r2SCAN with semicore states gives a Zn atom (bonded to 4 O at 1.87 to 1.99 Å) in amorphous oxide of Ga and Zn in the atomic ratio 2:1 (quenched structure 8, no defects) (remark: such values missed their lab check; a learned potential made the glass; the sign means little, as η is near 1) a ⁶⁷Zn quadrupole coupling C_Q (eQV_zz/h) of -21.1 MHz.

DFT (r2SCAN) predicts that a Zn atom (bonded to 4 O and 1 H; to 4 O without the defect; 1.90 Å from the defect) at an O vacancy with one H 2.7 Å away (charge -1; as H on metal; the missing O was bonded to 1 In and 3 Zn; the metals nearest to the vacant site are In at 1.4 Å, Zn at 2.2 Å, Zn at 2.4 Å, Zn at 3.0 Å and In at 3.2 Å) in amorphous InGaZnO4 (a-InGaZnO4) (remark: such values missed their lab check; a learned potential made the glass; metals trap two of the electrons, and in HSE06 such forms are almost never as stable as charge +1; includes a lasting rearrangement of the glass) has a ⁶⁷Zn quadrupole coupling C_Q (eQV_zz/h) of -11.9 MHz and an electric field gradient asymmetry parameter of 0.54.

DFT (r2SCAN) gives a Zn atom (bonded to 3 O and 1 H; to 4 O without the defect; 1.78 Å from the defect) at an O vacancy holding one H (charge +1; as H on metal; the missing O was bonded to 1 In and 3 Zn; nearest metals Zn at 2.0 Å, Zn at 2.1 Å, In at 2.4 Å, Zn at 2.8 Å and Zn at 3.4 Å) in amorphous oxide of In and Zn in the atomic ratio 1:3 (remark: such values missed their lab check; a learned potential made the glass) a ⁶⁷Zn quadrupole coupling C_Q (eQV_zz/h) of 50.7 MHz and an electric field gradient asymmetry parameter of 0.23.

HSE06 on r2SCAN geometries gives a Zn atom (bonded to 4 O; 2.53 Å from the defect) at interstitial H (charge -1; as a hydroxyl; nearest metals Zn at 2.4 Å, Zn at 2.5 Å, Zn at 2.6 Å, Zn at 2.6 Å and Zn at 2.8 Å) in amorphous oxide of Ga and Zn in the atomic ratio 1:5 (remark: such values missed their lab check; a learned potential made the glass; it may ionize in a larger cell; metals trap two of the electrons, and in HSE06 such forms are almost never as stable as charge +1; includes a lasting rearrangement of the glass) a ⁶⁷Zn quadrupole coupling C_Q (eQV_zz/h) of 26.3 MHz.

HSE06 on r2SCAN geometries gives a Zn atom (bonded to 4 O; 3.80 Å from the defect) at an O vacancy holding one H (charge +1; as H on metal; the missing O was bonded to 1 In, 1 Ga and 2 Zn; nearest metals Ga at 1.8 Å, Zn at 2.0 Å, In at 2.5 Å, Zn at 2.6 Å and Ga at 3.2 Å) in amorphous mixed oxide of indium, gallium and zinc in the atomic proportions 1:1:4 (remark: such values missed their lab check; a learned potential made the glass; the sign means little, as η is near 1) a ⁶⁷Zn quadrupole coupling C_Q (eQV_zz/h) of 15.5 MHz.

LAK on r2SCAN geometries gives a Zn atom (bonded to 4 O; 3.56 Å from the defect) at an O vacancy holding one H (charge -1; as H on metal; the missing O was bonded to 1 In and 3 Zn; nearest metals Zn at 1.6 Å, Zn at 1.9 Å, In at 2.1 Å, Zn at 2.5 Å and Zn at 3.1 Å) in amorphous oxide of In and Zn in the atomic ratio 1:5 (remark: such values missed their lab check; a learned potential made the glass; it may ionize in a larger cell; metals trap two of the electrons, and in HSE06 such forms are almost never as stable as charge +1) a ⁶⁷Zn quadrupole coupling C_Q (eQV_zz/h) of 16.1 MHz.

LAK on r2SCAN geometries gives a Zn atom (bonded to 4 O; 2.82 Å from the defect) at interstitial H (charge -1; as a hydroxyl; nearest metals Zn at 2.3 Å, Zn at 2.3 Å, Zn at 2.5 Å, Zn at 2.6 Å and Zn at 2.8 Å) in amorphous mixed oxide of indium, gallium and zinc in the atomic proportions 2:1:3 (remark: such values missed their lab check; a learned potential made the glass; metals trap two of the electrons, and in HSE06 such forms are almost never as stable as charge +1; includes a lasting rearrangement of the glass) a ⁶⁷Zn quadrupole coupling C_Q (eQV_zz/h) of 23.9 MHz.

DFT (r2SCAN) predicts that a Zn atom (bonded to 4 O; 3.39 Å from the defect) at an O vacancy holding one H (charge +1; as H on metal; the missing O was bonded to 1 In and 2 Zn; nearest metals Zn at 1.8 Å, In at 2.1 Å, Zn at 2.4 Å, Zn at 3.4 Å and Zn at 3.5 Å) in amorphous In-Zn oxide (In:Zn = 1:1) (remark: such values missed their lab check; a learned potential made the glass; the structure isn't a minimum in HSE06) has a ⁶⁷Zn quadrupole coupling C_Q (eQV_zz/h) of -28.6 MHz and an electric field gradient asymmetry parameter of 0.33.

LAK on r2SCAN geometries gives a Zn atom (bonded to 4 O at 1.87 to 2.09 Å) (the lower in coupling of 2 such) in amorphous oxide of Ga and Zn in the atomic ratio 1:2 (quenched structure 3, no defects) (remark: such values missed their lab check; a learned potential made the glass; the sign means little, as η is near 1) a ⁶⁷Zn quadrupole coupling C_Q (eQV_zz/h) of 20.9 MHz.

DFT (r2SCAN) predicts that a Zn atom (bonded to 4 O; 2.50 Å from the defect) at interstitial H (charge -1; as H on metal; nearest metals Zn at 1.6 Å, Zn at 1.8 Å, Zn at 2.5 Å, In at 2.9 Å and Zn at 3.3 Å) in amorphous oxide of In and Zn in the atomic ratio 1:2 (remark: such values missed their lab check; a learned potential made the glass; usually not the lowest form at this charge) has a ⁶⁷Zn quadrupole coupling C_Q (eQV_zz/h) of 22.6 MHz and an electric field gradient asymmetry parameter of 0.79.

LAK on r2SCAN geometries predicts that a Zn atom (bonded to 3 O; to 4 O without the defect; 3.77 Å from the defect) at interstitial H (charge -1; as a hydroxyl; nearest metals Zn at 2.3 Å, In at 2.5 Å, Ga at 2.8 Å, In at 3.0 Å and Zn at 3.2 Å) in amorphous mixed oxide of indium, gallium and zinc in the atomic proportions 5:1:6 (remark: such values missed their lab check; a learned potential made the glass; it may ionize in a larger cell; metals trap two of the electrons, and in HSE06 such forms are almost never as stable as charge +1; includes a lasting rearrangement of the glass) has a ⁶⁷Zn quadrupole coupling C_Q (eQV_zz/h) of 16.1 MHz.

DFT (r2SCAN) gives a Zn atom (bonded to 4 O; 3.86 Å from the defect) at interstitial H (charge -1; as H on metal; nearest metals Zn at 1.7 Å, Zn at 1.8 Å, Zn at 2.3 Å, Zn at 2.4 Å and Zn at 2.7 Å) in amorphous oxide of Ga and Zn in the atomic ratio 1:1 (remark: such values missed their lab check; a learned potential made the glass; usually not the lowest form at this charge; includes a lasting rearrangement of the glass) a ⁶⁷Zn quadrupole coupling C_Q (eQV_zz/h) of -22.8 MHz and an electric field gradient asymmetry parameter of 0.04.

DFT (r2SCAN) gives a Zn atom (bonded to 4 O; 3.54 Å from the defect) at interstitial H (charge -1; as a hydroxyl; nearest metals Zn at 2.4 Å, Zn at 2.5 Å, In at 2.7 Å, In at 2.9 Å and In at 3.0 Å) in amorphous mixed oxide of indium, gallium and zinc in the atomic proportions 2:1:2 (remark: such values missed their lab check; a learned potential made the glass; it may ionize in a larger cell; metals trap two of the electrons, and in HSE06 such forms are almost never as stable as charge +1; includes a lasting rearrangement of the glass) a ⁶⁷Zn quadrupole coupling C_Q (eQV_zz/h) of 21.5 MHz and an electric field gradient asymmetry parameter of 0.43.

HSE06 on r2SCAN geometries predicts that a Zn atom (bonded to 4 O; 3.98 Å from the defect) at an O vacancy (charge +2; the missing O was bonded to 1 In and 2 Ga; nearest metals In at 2.3 Å, Ga at 2.3 Å, Ga at 2.4 Å, In at 2.9 Å and In at 3.4 Å) in amorphous mixed oxide of indium, gallium and zinc in the atomic proportions 3:2:1 (remark: such values missed their lab check; a learned potential made the glass; includes a lasting rearrangement of the glass) has a ⁶⁷Zn quadrupole coupling C_Q (eQV_zz/h) of 26.5 MHz.

HSE06 on r2SCAN geometries gives a Zn atom (bonded to 4 O; 3.45 Å from the defect) at interstitial H (charge +1; as a hydroxyl; nearest metals Zn at 2.4 Å, In at 2.5 Å, Zn at 2.6 Å, Ga at 2.8 Å and Zn at 3.5 Å) in amorphous mixed oxide of indium, gallium and zinc in the atomic proportions 1:3:2 (remark: such values missed their lab check; a learned potential made the glass) a ⁶⁷Zn quadrupole coupling C_Q (eQV_zz/h) of 13.1 MHz.

DFT (r2SCAN) gives a Zn atom (bonded to 4 O; 3.40 Å from the defect) at interstitial H (charge -1; as a hydroxyl; nearest metals Zn at 2.5 Å, Zn at 2.6 Å, In at 2.7 Å, In at 2.8 Å and In at 3.1 Å) in amorphous mixed oxide of indium, gallium and zinc in the atomic proportions 1:3:6 (remark: such values missed their lab check; a learned potential made the glass; metals trap two of the electrons, and in HSE06 such forms are almost never as stable as charge +1) a ⁶⁷Zn quadrupole coupling C_Q (eQV_zz/h) of -16.9 MHz and an electric field gradient asymmetry parameter of 0.19.